r²SCAN+rVV10 run on ordered GeTe0.75S0.25 (Pmn2_1) finished: formation energy = -0.05 eV per atom
DFT-r2SCAN run on PbFCl-type LaSeF (P4/nmm) finished: formation energy = -3.34 eV per atom
DFT-r2SCAN run on Ga2Ti7O6 (C2/m) finished: formation energy = -2.35 eV per atom
r²SCAN+rVV10 run on anti-K2NiF4-type Sr4Sb2O finished: formation energy = -1.84 eV per atom
r²SCAN+U run on CuFeO3 (R-3) finished: formation energy = -1.17 eV per atom
DFT-PBEsol run on Cu6Zn2Ge (P-1) finished: formation energy = -0.05 eV per atom
DFT-r2SCAN run on NaPt2Se3 (P63mc) finished: formation energy = -0.68 eV per atom
DFT-r2SCAN run on TiNiP2 (Pnma) finished: formation energy = -0.86 eV per atom
r²SCAN+rVV10 run on Cd5Ga2Se8 (I-4m2) finished: formation energy = -0.70 eV per atom
DFT-r2SCAN run on Li4Th3Si4 (Immm) finished: formation energy = -0.55 eV per atom
DFT-r2SCAN run on 1T-palladium diselenide finished: formation energy = -0.31 eV per atom
r²SCAN+rVV10 run on ZnC2O4N4H6 (Pc) finished: formation energy = -0.69 eV per atom
DFT-r2SCAN run on BaBeSiO4 (Cm) finished: formation energy = -3.18 eV per atom
DFT-r2SCAN run on praseodymium monosilicide (Pnma) finished: formation energy = -0.81 eV per atom
r²SCAN+rVV10 run on MgZr5N6 (P-3m1) finished: formation energy = -1.90 eV per atom
DFT-r2SCAN run on CuBe2GaSe4 (I-4) finished: formation energy = -0.74 eV per atom